With r²SCAN, we obtain for K2V2O5F2 in C2/c, No. 15 a net magnetic moment of 0.00 μB/atom.
With revPBE, we obtain for MnRh in Pm-3m, No. 221 ((001) plane strained biaxially by -1%) a net magnetic moment of 2.05 μB/atom.